First-principles data

Q: What does r²SCAN+rVV10 give for HfBi2O4S (P21/c, #14)?
A: The minimum VB1–VB2 splitting over states near the VBM is 0.00 eV, the hole effective mass in the lightest direction is 0.50 m₀, the splitting between the spin-up and spin-down valence band maxima is 0.00 eV and the energy separation between the highest and second-highest valence bands at the VBM k-point is 0.03 eV.